First-principles data

At the TPSS level, Cs2SnPbBr6 (P4/m) (remark: doubtful: it includes the strain energy of another functional's geometry) shows an alloy formation enthalpy from the P4/mbm parent compounds CsPbBr3 and CsSnBr3 of 1.332 meV atom⁻¹.